Computed values

HfO2 in Pca21, N on O's site next to Si on Hf's site, charge +1, at a 3-fold site of O, C1 symmetry, local vibrational mode: the highest of 3, shared by the defect's N and Si by r2SCAN meta-GGA → share of the mode's kinetic energy (on the defect's N) 0.41, share of the mode's kinetic energy (on the defect's Si) 0.38, share of the mode's kinetic energy (on an O 1.67 Å from the defect's Si) 0.10, share of the mode's kinetic energy (on an O 1.71 Å from the defect's Si) 0.04, share of the mode's kinetic energy (on an O 1.66 Å from the defect's Si) 0.02
Ru(chd)(CO)3 adsorbed on Ru(10-15), chd: 1,3-cyclohexadiene by optB88-vdW//rev-vdW-DF2 (remark: the same calculation in rev-vdW-DF2 missed its lab check; some starts fell apart, so it may be short-lived) → adsorption energy (negative if bound) -4.28 eV, formation energy (against Ru(s), CH4(g), H2O(g) and H2(g)) 7.41 eV